{"formula": "monoclinic In2TlK3Cl6", "sg": "C2/m", "xc": "r2SCAN+rVV10 shifted to the HSE06 gap", "long-wavelength index of refraction": 1.85, "clamped-ion dielectric permittivity ε(∞)": 3.43, "real part of the complex refractive index at 589 nm": 1.91, "static electronic birefringence": 0.008, "birefringence at 589 nm": 0.006, "Vd": 19}
{"formula": "monoclinic LiCl·2H2O", "sg": "P2_1/c", "xc": "r2SCAN+rVV10 shifted to the HSE06 gap", "long-wavelength index of refraction": 1.57, "clamped-ion dielectric permittivity ε(∞)": 2.47, "real part of the complex refractive index at 589 nm": 1.59, "static electronic birefringence": 0.004, "birefringence at 589 nm": 0.004, "Vd": 59}
{"formula": "orthorhombic Ba3GeO4", "sg": "Pmn2_1", "xc": "r2SCAN shifted to the HSE06 gap", "long-wavelength index of refraction": 2.01, "clamped-ion dielectric permittivity ε(∞)": 4.03, "real part of the complex refractive index at 589 nm": 2.08, "static electronic birefringence": 0.128, "birefringence at 589 nm": 0.192, "Vd": 17}
{"formula": "triclinic C10H10BrO5P", "sg": "P-1", "xc": "r2SCAN+rVV10 shifted to the HSE06 gap", "long-wavelength index of refraction": 1.85, "clamped-ion dielectric permittivity ε(∞)": 3.42, "real part of the complex refractive index at 589 nm": 1.94, "static electronic birefringence": 0.612, "birefringence at 589 nm": 0.790, "direct absorption edge (α = 1 μm⁻¹) [eV]": 3.38}
{"formula": "monoclinic C3H9ClOPdS", "sg": "P2_1/c", "xc": "r2SCAN+rVV10 shifted to the HSE06 gap", "long-wavelength index of refraction": 1.83, "clamped-ion dielectric permittivity ε(∞)": 3.34, "real part of the complex refractive index at 589 nm": 1.87, "static electronic birefringence": 0.155, "birefringence at 589 nm": 0.184, "Vd": 24}
{"formula": "monoclinic OsLiCl6", "sg": "C2/m", "xc": "r2SCAN+rVV10 shifted to the HSE06 gap", "long-wavelength index of refraction": 2.26, "clamped-ion dielectric permittivity ε(∞)": 5.11, "real part of the complex refractive index at 589 nm": 2.90, "static electronic birefringence": 0.169, "birefringence at 589 nm": 0.583, "direct absorption edge (α = 1 μm⁻¹) [eV]": 2.01}
{"formula": "tetragonal BeHgTe2", "sg": "I-42d", "xc": "r2SCAN shifted to the HSE06 gap+SOC", "long-wavelength index of refraction": 3.00, "clamped-ion dielectric permittivity ε(∞)": 9.00, "real part of the complex refractive index at 589 nm": 3.57, "static electronic birefringence": 0.166, "birefringence at 589 nm": 0.259, "direct absorption edge (α = 1 μm⁻¹) [eV]": 1.82}
{"formula": "monoclinic PuK5O6", "sg": "C2/m", "xc": "r2SCAN shifted to the HSE06 gap", "long-wavelength index of refraction": 1.86, "clamped-ion dielectric permittivity ε(∞)": 3.46, "real part of the complex refractive index at 589 nm": 1.93, "static electronic birefringence": 0.017, "birefringence at 589 nm": 0.023, "Vd": 14}